Task: estimate the DFT-PBEsol result for VFe2Co in P4/mmm (uniaxially strained by +0.75% along [100]) (remark: doubtful).
Answer: unit cell dimension c 5.425 angstrom, D_calc 8.236 g cm⁻³, average nearest-neighbor distance ⟨d_NN⟩ 2.440 angstrom, smallest first-neighbour distance of cobalt 2.443 angstrom, first-shell Co bond distance (max.) 2.885 angstrom and mean lateral strain ε_lat -0.272 %

Task: estimate the DFT-PBE result for SrCaRu2O6 in I-42m (-1.5% biaxial strain in the (100) plane).
Answer: unit cell dimension c 7.883 angstrom, D_calc 5.940 g cm⁻³, average nearest-neighbor distance ⟨d_NN⟩ 2.081 angstrom, smallest first-neighbour distance of ruthenium 1.970 angstrom, first-shell Ru bond distance (max.) 2.000 angstrom and out-of-plane strain ε_⊥ for the (100) orientation 1.570 %

Q: What does DFT (r2SCAN) give for vanadium(IV) oxide (VO2) in I4/mmm (-1% (100) biaxial strain)?
A: The unit cell dimension c is 5.735 angstrom, the D_calc is 1.968 g cm⁻³, the average nearest-neighbor distance ⟨d_NN⟩ is 1.766 angstrom, the smallest first-neighbour distance of vanadium is 1.764 angstrom, the first-shell V bond distance (max.) is 1.774 angstrom and the out-of-plane strain ε_⊥ for the (100) orientation is 1.583 %.
Measurements on unstrained VO2 (P21/c) find a density of 4.65 g/cm³.

Task: estimate the r2SCAN+D3(BJ) result for dihydrogen monoxide (H2O) in P4_2nm (uniaxially strained by +1.2% along [001]).
Answer: unit cell dimension c 3.195 angstrom, D_calc 1.685 g cm⁻³, average nearest-neighbor distance ⟨d_NN⟩ 0.984 angstrom, smallest first-neighbour distance of hydrogen 0.984 angstrom, first-shell H bond distance (max.) 0.984 angstrom and mean lateral strain ε_lat -0.466 %
Measurements on unstrained H2O (ice, P63/mmc) find a density of 0.917 g/cm³ (269 K).